Simulation summary

InP (F-43m) with Si replacing 3.7% of the P atoms (7.3×10²⁰ cm⁻³), without spin-orbit coupling, r2SCAN+rVV10 cell size and shape kept as before doping, periodically spaced neutral dopants / TASK on r2SCAN geometries (remark: the same calculation in HSE06 missed its lab check) / calculated band gap change of the undoped host at the same hole concentration in a jellium background 0.017 eV / optical band gap widening (undoped host, same hole concentration, jellium background) 0.385 eV / conductivity effective mass of the undoped host with an equal hole concentration in jellium 0.503 m0 / bare plasma energy of the undoped host with the same number of holes in jellium 1.41 eV
Pb-doped antipolar orthorhombic Pbca Hf₀.₅Zr₀.₅O₂ with 3.12% Pb on the cation sites and 1.56% charge-compensating O vacancies on the O sites, no applied stress, one SQS realization with cell contents Zr₁₆Hf₁₅PbO₆₃ / r2SCAN+rVV10 (remark: not checked against measurements) / shortest pseudocubic lattice parameter 5.008 angstrom / intermediate pseudo-cubic cell parameter 5.088 angstrom / long-axis lattice parameter of the pseudocubic cell 5.255 angstrom
Si(100)-(2×1) with one Cl on each dimer atom and adsorbed CF₃, associative (non-dissociative) adsorption at 0.85 nm⁻² / RPBE-D3//r2SCAN+rVV10 (remark: not checked against measurements; a bond of the surface opens) / ΔE_ads (negative means binding) -0.08 eV
wurtzite AlN (0001) slab model (space group P63mc, 2 cation layers, no substrate), bare, faces named by its polarization as cut / r2SCAN+rVV10 (remark: not checked against measurements; the film left that phase as it relaxed, and what it became depends on the search) / average cation Bader charge in cation layer 1 (counted from the positive polar surface) 2.41 e / average cation Bader charge in cation layer 2 (counted from the positive polar surface) 2.41 e
the gas-phase dissociative ionization e⁻ + Zn(CF3)2 → Zn(CF3)⁺ + CF3 + 2 e⁻ / PBE0-D3(BJ)//ωB97X-D3(BJ) (remark: not checked against measurements) / thermodynamic energy threshold E_thr at 0 K 11.02 eV
cubic CdS [F4̄3m], lanthanum on the cadmium site (La_Cd), μi = μi(pure element) for every species / r2SCAN with HSE06 band edges (remark: not checked against measurements) / defect formation energy at mid-gap -3.37 eV / thermodynamically stable charge state at EF = E_VBM + Eg/2 1 e
gaseous LaH, name: lanthanum monohydride / CCSD(T)//ωB97X-D3(BJ) (remark: not checked against measurements) / first adiabatic ionization energy 5.60 eV / vertical electron affinity (VEA) 0.75 eV / EA_adiab 0.78 eV / anion VDE 0.85 eV
α-quartz SiO₂ [P3₂21], cadmium on the silicon site (Cd_Si) / r2SCAN meta-GGA (remark: the spin is unsure) / unpaired-electron count n_unp at a net charge of -1 1 / unpaired-electron count n_unp at a net charge of -2 0.0
dissociation of VCl₃(SH)⁻ into VCl₂(SH)⁻ and Cl in the gas phase / ωB97M-V//ωB97X-D3(BJ) (remark: not checked against measurements; unsure, as CCSD(T) disagrees) / ΔE of dissociation at 0 K 4.11 eV
gaseous cyclohexene / r2SCAN-D4//ωB97X-D3(BJ) / first adiabatic ionization energy 8.43 eV
outward diffusion of N at the Si-terminated NiSi2(111) surface, 2.0 N atoms/nm², from its most stable site 2.58 to 5.16 Å deep to that up to 2.58 Å deep / r2SCAN+rVV10 on rescaled rev-vdW-DF2 geometries (remark: not checked against measurements; a whole plane shifted sideways, so it may depend on the slab's size; a lower minimum on the inner side makes the barrier from there higher) / Ea (overall, without ZPE) 0.48 eV
aqueous cleavage of the Si-O bond of Si-OH at a corner of the cube Si8O12, whose other corners bear H (a cluster model of SiO2) by HF with H3O⁺, microsolvated by 3 additional H2O, c(preassociated etchant) = 1 mol/L, associative path / ωB97M-V/SMD//B3LYP-D4 (remark: this method missed its lab check) / electronic energy of the pre-reaction complex with respect to the separated reactants -37.2 kJ mol⁻¹ / TS1 electronic energy relative to infinitely separated reactants (Si-F bond forming, 2 H transfers) -0.2 kJ mol⁻¹ / electronic energy of the first intermediate (adduct) relative to the separated reactants -45.4 kJ mol⁻¹ / electronic energy of the second saddle point (H transfer) relative to the separated-reactant asymptote -49.2 kJ mol⁻¹ / electronic energy of the adduct intermediate IM2 with respect to the separated reactants -63.7 kJ mol⁻¹ / TS3 electronic energy (Si-O bond breaks, vs. free reactants) -16.3 kJ mol⁻¹
atomistic model 4 of SiO₂ on the basal planes of 4H-SiC, C atom (bonded to 3 Si at 2.00 to 2.01 Å; 0.0 Å from the defect's centre; 0.3 Å into the amorphous SiO2 from the interface at the Si face (0001) of 4H-SiC) at a C dangling bond (backed by three Si, a C adatom on the hollow site) (charge +1; 0.3 Å into the amorphous SiO2 from the interface at the Si face (0001) of 4H-SiC) in a stack / HSE06 hybrid DFT (remark: one small model of the interface) / carbon partial atomic charge (IAO scheme, ground state) -0.44 e
oxygen vacancy point defect in non-crystalline Ga₂O₃, realization no. 6 of the 180-atom cell, electron chemical potential at the CBM, atomic reference ½O₂ / HSE06 hybrid DFT (remark: a learned potential made the glass; not checked against measurements; corrected for the glass's own relaxation) / combined formation (lowest) and long-range migration energy, E_f + Eb, in the +2 charge state 5.12 eV
amorphous In-Ga-Zn oxide (In:Ga:Zn = 1:3:6), In atom (bonded to 6 O at 2.17 to 2.24 Å), defect-free, quenched sample 1 / r2SCAN with semicore states (remark: such values missed their lab check, which had only other elements; a learned potential made the glass) / ¹¹⁵In quadrupolar coupling constant C_Q 89 MHz
H transfer from adsorbed CH₃N to the Si/Ti-terminated C54-TiSi₂(131) surface (unit cell with a < b < c) to give CH₂N* and H* / RPBE//rev-vdW-DF2 / activation energy (Ea) relative to the adsorbed reactant state 0.95 eV
BSG (Si₃₀B₈O₇₂, B:Si = 4:15), reaction B-O + HF → B-F + H-O of one molecule with one B-O bond, scission of one 1.38 Å bond chosen for its low-energy product, with 3 O around the attacked boron and 2 B subtending 130° at the leaving oxygen / rev-vdW-DF2 on r2SCAN+rVV10 geometries (remark: the same calculation in r2SCAN+rVV10 missed its lab check on reaction energies; the glass is a bond-switching model) / ΔrE relative to the infinitely separated molecule and glass, negative if exoergic -0.93 eV
clean NiAl(110), C atom (bonded to H and 2 O, and to Ni of the surface) of intact adsorbed HCOOH, coverage = 1.08/nm2 / r2SCAN on r2SCAN+rVV10 geometries / ground-state Bader charge of C 0.75 e / Bader charge on C in the core-hole state, including the charge of the hole -0.09 e / Bader electrons gained by the adsorbate upon core-hole creation (overestimates the charge transfer) 0.72
free-standing ZrO₂ slab (parent phase: tetragonal P42/nmc, orientation: (100), cation layers: 8), orientation given for a 3.6 × 3.6 × 5.2 Å bulk cell, each surface carrying 4 adsorbed H₂O per 37 Å² / LDA on r2SCAN+rVV10 geometries (remark: not checked against measurements) / energy with respect to the bulk monoclinic (P21/c) phase and isolated H₂O at 0 K -208.0 meV per cation / total energy of the corresponding bulk phase relative to the bulk m-phase (P21/c) 54.7 meV per cation
wurtzite ZnO [P6₃mc], erbium on the zinc site (Er_Zn), net charge +1 per defect, number density 1 x 10^20/cm^3, scattering by free charge carriers excluded / PBEsol (partly with r2SCAN force constants) + T-matrix and Boltzmann transport (remark: the same calculation in r2SCAN missed its lab check on dopants that give free carriers; the longest shear waves are probably too slow) / mode-averaged phonon scattering rate at 0.5 THz due solely to defect-induced mass disorder 0.033 ns⁻¹ / mode-averaged phonon scattering rate at 1 THz due solely to defect-induced mass disorder 0.64 ns⁻¹
the aqueous cleavage of the Zr-N bond of Zr(OH)3-NHZr(OH)3 (a cluster model of the oxidised surface of a nitride of Zr) by HF with H3O⁺, 3 further explicit waters, etchant at 1 mol/L, its parts already together, a path on which the metal first binds the new group / r2SCAN-D4/SMD//B3LYP-D4 (remark: this method missed its lab check; the change with temperature is unreliable; rough, as its top isn't a saddle; the metal has fewer neighbors than in many solids, so may react far more easily than its film; the metal may hold too few waters; ωB97M-V's barriers on metals are below measured ones; forms with a further bridge, which can be much lower, were left out) / base-10 logarithm of the per-bond Eyring rate in s⁻¹ at 80 °C and a pre-associated etchant concentration of 1 mol L⁻¹ 5.0
reaction IrO(chd)* → Ir(chd)* + O* on Ir(211), chd: 1,3-cyclohexadiene / optB88-vdW//rev-vdW-DF2 (remark: the same calculation in rev-vdW-DF2 missed its lab check; the saddle has no imaginary mode on a rigid slab) / activation energy (Ea) relative to the adsorbed reactant state 0.34 eV
monoclinic HfO2 [P21/c], Ru on Hf's site, charge 0, spin 1, about C1 symmetry, nucleus: O with 1 Ru at 2.11 Å and 3 Hf at 2.15 to 2.27 Å, 2.11 Å from the atom with the most spin / HSE06 hybrid DFT / ¹⁷O A-tensor eigenvalue of smallest magnitude -1.64 MHz / ¹⁷O principal hyperfine coupling constant (middle by magnitude) -7.06 MHz / largest-magnitude principal value of the ¹⁷O hyperfine tensor -10.7 MHz / A_iso^core(¹⁷O) 2.55 MHz
polar orthorhombic (Pca21) ZrO₂ with Ca on 3.12% of the cation sites and compensating vacancies on 1.56% of the O sites, Zr₃₁CaO₆₃ SQS (one configuration), (001) film, in-plane strain +2% biaxial, single domain, long axis labelled 1, polarization axis labelled 3 with its sense taken from the fluorite parent / r2SCAN+rVV10 (remark: not checked against measurements) / elastic constant C44 77 GPa / elastic constant C55 62 GPa / elastic constant C66 92 GPa
zinc-blende Ge₀.₅Si₀.₅, copper interstitial (Cuᵢ), ordered model, q = +1 / PBEsol (partly with r2SCAN force constants) + T-matrix (remark: not checked against measurements; the real, disordered material conducts heat much less well) / phonon frequency at the scattering resonance 1.6 THz
clean MgO(100), Si atom (bonded to N and 3 C) of intact adsorbed SiMe3(NMe2), coverage = 0.71/nm2 / r2SCAN on r2SCAN+rVV10 geometries / ground-state Bader charge of Si 2.86 e / Bader charge on Si in the core-hole state, including the charge of the hole 2.06 e / Bader electrons gained by the adsorbate upon core-hole creation (overestimates the charge transfer) 0.10
alpha-Si₃N₄, arsenic interstitial (Asᵢ) / DD-RSH-CAM (remark: a lower state may be missing; this method missed its lab check) / (3+/2+) charge transition level above the VBM 1.21 eV / (3+/2+) charge transition level below the CBM 6.04 eV / (2+/+) charge transition level above the VBM 2.64 eV / (2+/+) charge transition level below the CBM 4.61 eV / (+/0) charge transition level above the VBM 3.32 eV / (+/0) charge transition level below the CBM 3.94 eV
Re [P6₃/mmc], Al in solid solution / r2SCAN meta-GGA (remark: this method missed its lab check on differences between solutes) / equilibrium activation enthalpy of vacancy-assisted diffusion, with its most stable site as the zero of energy 4.79 eV
polar orthorhombic (Pca21) Hf₀.₅Zr₀.₅O₂ with Gd on 12.5% of the cation sites and compensating vacancies on 3.12% of the O sites, Hf₁₄Zr₁₄Gd₄O₆₂ SQS (one configuration), (111) film, in-plane strain +2% biaxial, single domain, long axis labelled 1, polarization axis labelled 3 with its sense taken from the fluorite parent / r2SCAN+rVV10 (remark: not checked against measurements; the polar phase is strongly distorted; functionals disagree widely) / d33,f along the film normal 5.01 pm/V
V_O–N complex near the a-Al₂O₃/a-InGaZnO₄ interface, 0.2 Å deep in a-InGaZnO₄, measured from interface 1 / TASK (remark: one site in one model; a metastable level in HSE06; includes a wider rearrangement of the stack; the same calculation in HSE06 missed its lab check) / trap energy ET − EV for the +3/+2 transition, with respect to the a-InGaZnO₄ valence band 1.15 eV / trap energy ET − EV for the +2/+1 transition, with respect to the a-InGaZnO₄ valence band 1.31 eV
gas-phase electron-impact dissociative ionization Sc(SiH₃)₃ + e⁻ → Sc(SiH₃)₂⁺ (rearranged) + SiH₃ + 2e⁻ / CCSD(T)//ωB97X-D3(BJ) (remark: not checked against measurements) / thermodynamic energy threshold E_thr at 0 K 8.80 eV
amorphous In-Ga-Zn oxide (In:Ga:Zn = 2:2:1), Ga atom (bonded to 4 O; 3.82 Å from the defect) at interstitial H (charge -1; as H on metal; nearest metals Ga at 1.6 Å, In at 2.5 Å, Zn at 3.3 Å, Zn at 3.3 Å and In at 3.3 Å) / r2SCAN meta-GGA (remark: such values missed their lab check; a learned potential made the glass; usually not the lowest form at this charge) / ⁷¹Ga quadrupole coupling constant (C_Q) -16.7 MHz / quadrupole asymmetry parameter η 0.54